With DFT-r2SCAN, we obtain for Sr2RuGa6 (P-3m1) a Fermi-level DOS projected onto Sr 4d orbitals (per eV per Sr atom) of 0.15, a Fermi-level DOS projected onto Ru 4d orbitals (per eV per Ru atom) of 0.70, a Fermi-level DOS projected onto Ga 4s orbitals (per eV per Ga atom) of 0.029 and a Fermi-level DOS projected onto Ga 4p orbitals (per eV per Ga atom) of 0.24.
Calculations on monoclinic La4GeSbTe2 (P2/m) with r²SCAN+rVV10 yield a density of states at the Fermi energy including spin-orbit interaction of 0.29 per eV per atom.
With DFT-r2SCAN, we obtain for tetragonal Y5Ag (P4/mmm) a spontaneous magnetization of 0.044 T and a Fermi-level spin polarization of -5 %.
Calculations on C6H16F2N2O6SU (P-1) with r²SCAN + spin-orbit coupling yield a spin-splitting energy ΔE (VB) of 0.00 meV, a valence-band spin-splitting constant of 0.00 eV Å, a conduction-band spin splitting Δ_c of 0.00 meV and a CB spin-splitting coefficient α of 0.00 eV Å.
Calculations on cubic Mn4AuS8 (F-43m) with DFT-r2SCAN yield a magnetic moment of 1.00 μ_B/atom.
With DFT-r2SCAN, we obtain for rhombohedral Sc4Ag3In (R-3m) an ε″ (interband, 0.5 eV) of 25, an ε″ (interband, 0.75 eV) of 9.3, an ε″ (interband, 1 eV) of 9.7, an ε″ (interband, 1.25 eV) of 12, an ε″ (interband, 1.5 eV) of 11 and an ε″ (interband, 2 eV) of 11.
With r²SCAN+U, we obtain for trigonal TlSrUBr6 (P-31c) a d_NN(U–Br) of 2.93 Å, a d_NN(Sr–Br) of 3.05 Å and a d_NN(Tl–Br) of 3.35 Å.
With DFT-r2SCAN, we obtain for tetragonal Na3CmF8 (I4/mmm) an ε″ (interband, 3 eV) of 1.3 and an ε″ (interband, 5 eV) of 0.68.